{"compound": "Y4Ru7Ge6", "space_group": "Im-3m", "method": "r2SCAN", "unscreened free-carrier plasma energy ħω_p [eV]": 2.39, "lowest plasmon frequency [eV]": 17.72, "solar absorptance of an opaque sample [%]": 45, "luminous transmittance of a 10 nm thick film [%]": 22, "interband ε2 averaged over 800–2500 nm": 32}
{"compound": "Sc4AuSnO", "space_group": "Cmcm", "method": "r2SCAN", "unscreened free-carrier plasma energy ħω_p [eV]": 1.90, "smallest eigenvalue of the unscreened plasma frequency tensor [eV]": 1.18, "lowest plasmon frequency [eV]": 13.38, "solar absorptance of an opaque sample [%]": 49, "luminous transmittance of a 10 nm thick film [%]": 30, "hyperbolic bandwidth [eV]": 0.00}
{"compound": "Hf2MnAg", "space_group": "P4/mmm", "method": "r2SCAN", "unscreened free-carrier plasma energy ħω_p [eV]": 3.97, "smallest eigenvalue of the unscreened plasma frequency tensor [eV]": 3.91, "lowest plasmon frequency [eV]": 13.18, "solar absorptance of an opaque sample [%]": 46, "luminous transmittance of a 10 nm thick film [%]": 23, "hyperbolic bandwidth [eV]": 0.00}
{"compound": "Sc4Rh2Pd", "space_group": "R-3m", "method": "r2SCAN", "unscreened free-carrier plasma energy ħω_p [eV]": 4.08, "lowest plasmon frequency [eV]": 10.79, "−ε′/ε″ (633 nm)": 0.14, "solar absorptance of an opaque sample [%]": 45, "luminous transmittance of a 10 nm thick film [%]": 31, "hyperbolic bandwidth [eV]": 0.00}